{"formula": "scission of surface-bound CoH(PF3)3 into surface-bound CoH(PF3)2 and PF3 on the Co/Si termination of CoSi(100)", "xc": "rev-vdW-DF2", "transition-state Co–P bond length for the bond being broken [Å]": 3.23, "modulus of the imaginary harmonic frequency of the transition structure on a rigid slab [cm-1]": 22, "Bader charge on the adsorbate in the transition state (net) [e]": -0.47, "zero-point energy correction to the forward activation energy [eV]": 0.00}
{"formula": "wurtzite AlN", "case": "Al-site Li (LiAl), ground-state configuration in each charge state", "xc": "HSE06", "remark": "not checked against measurements", "relaxation volume in charge state -1 with the Fermi level at the valence band maximum [Å^3]": 3.6, "relaxation volume ΔV_rel of the -1 charge state, Fermi energy at the conduction band edge [Å^3]": -3.3, "change in formation energy per unit tensile biaxial strain in the (001) plane for charge state -1 with the Fermi level at the valence band maximum [meV/%]": -233, "∂E_form/∂ε for [100] uniaxial loading with free lateral relaxation, tensile strain positive, charge -1, Fermi energy at the VBM [meV/%]": -83}
{"formula": "fluorite-type CoSi2", "sg": "Fm-3m", "case": "Si-site B (BSi)", "xc": "PBEsol", "remark": "not checked against measurements", "lowest principal value of the force dipole tensor (positive when it dilates the crystal) [eV]": -10.6, "second-largest principal component of the elastic dipole tensor (positive if the defect expands the lattice) [eV]": -4.9, "P1 (elastic dipole principal values ordered P1 ≥ P2 ≥ P3, positive for dilatation of the crystal) [eV]": -4.9}
{"formula": "an extra Na atom in amorphous SiBCN with 8% H", "case": "Fermi level at mid-gap", "xc": "HSE06 on r2SCAN geometries", "remark": "not checked against measurements; the glass is a bond-switching model; the guest binds to a flaw of the glass in some cells", "minimum-energy charge state q [e]": 1}
{"formula": "Sm-doped tetragonal (P42/nmc) ZrO2 with Sm on 12.5% of cation sites and compensating vacancies on 3.12% of O sites", "case": "σ = 0, single SQS configuration, Zr28Sm4O62", "xc": "PBEsol", "remark": "the same calculation in r2SCAN+rVV10 missed its lab check; a more distorted form of the stress-free polar phase is lower", "relative energy with respect to the ferroelectric Pca2_1 phase [meV per formula unit]": -51.2}
{"formula": "amorphous In-Ga-Zn oxide (In:Ga:Zn = 1:3:2)", "case": "O atom (bonded to 1 In and 2 Ga; 3.07 Å from the defect) at interstitial H (charge -1; as a hydroxyl; nearest metals Zn at 2.6 Å, Ga at 2.6 Å, Ga at 2.7 Å, In at 3.3 Å and In at 3.3 Å)", "xc": "r2SCAN", "remark": "not checked against measurements; a learned potential made the glass; metals trap two of the electrons, and in HSE06 such forms are almost never as stable as charge +1; without the cell's charged background, about 0.2 eV higher per unit of positive charge; with the core hole its sign may differ", "initial-state chemical shift of the O 1s binding energy from its mean in the defect-free film [eV]": 0.06, "initial-state oxygen 1s core-electron binding energy minus that of the same atom without the defect [eV]": 0.23}
{"formula": "near-interfacial H_i defect in an a-ZrO2/a-Al2O3 stack", "case": "on the a-ZrO2 side, 3.3 Å from interface 1, bonds: 1 O at charge +1, 2 Zr at charge -1", "xc": "HISS", "remark": "one site in one model; the same calculation in HSE06 missed its lab check", "ε(+1/-1) − E_VBM, a-ZrO2 [eV]": 4.48}
{"formula": "single Bi atom on freestanding GaS monolayer with one S vacancy in the top S layer", "xc": "HSE06+rVV10 on r2SCAN+rVV10 geometries", "remark": "the same calculation in r2SCAN+rVV10 missed its lab check; may not be converged", "Eb at the lowest-energy site, relative to the free atom (positive = bound) [eV]": 2.71, "energy at the top of the pass-through barrier, relative to the atom far from the sheet [eV]": 1.64, "energy at the most stable site relative to an adatom on the pristine sheet [eV]": -2.48, "relative energy of the pass-through transition state (zero: adatom on pristine sheet) [eV]": 1.88}